Simulation summary

With r²SCAN+rVV10, we obtain for cubic TaNbNiAl (F-43m) a density of states within about 0.2 eV of the Fermi energy of 1.422 states/eV per atom and an average Fermi velocity of 2.154 10⁵ m/s.

Calculations on trigonal In2Sn2O5 (P-3m1) (on the lattice of In2Zn2O5) with rev-vdW-DF2 yield a density of states within about 0.2 eV of the Fermi energy of 0.083 states/eV per atom.

With LDA (VWN), we obtain for tetragonal Ta2Co2Ag (P4/mbm) a density of states within about 0.2 eV of the Fermi energy of 0.783 states/eV per atom.

Calculations on tetragonal Ta8Mo (I4/mmm) with vdW-DF-C09 yield a density of states within about 0.2 eV of the Fermi energy of 1.144 states/eV per atom.

With DFT-PBEsol, we obtain for Ta7Ni (Im-3m) a density of states within about 0.2 eV of the Fermi energy of 1.037 states/eV per atom, a GH of 63.38 GPa, a Young's modulus (Voigt–Reuss–Hill average) of 172.6 GPa, a C11 of 293.8 GPa, a C12 of 165.9 GPa and a C44 of 63.00 GPa.

With WC, we obtain for MgAuSb (F-43m) (-1% biaxial strain in the (001) plane) a density of states within about 0.2 eV of the Fermi energy of 0.181 states/eV per atom and an average Fermi velocity of 7.026 10⁵ m/s.

With DFT-r2SCAN, we obtain for monoclinic Y3Ru2Zn4 (C2/m) (+3% biaxial strain in the (001) plane, other dimensions held) a density of states within about 0.2 eV of the Fermi energy of 0.618 states/eV per atom, a strain energy Es of 20.69 meV per atom and an average in-plane normal stress (+ tensile, − compressive) of 5.253 GPa.

With DFT-r2SCAN, we obtain for trigonal Ru2PtCu4Al3 (P3m1) (on the lattice of Co2PtCu4Al3) a density of states within about 0.2 eV of the Fermi energy of 0.671 states/eV per atom.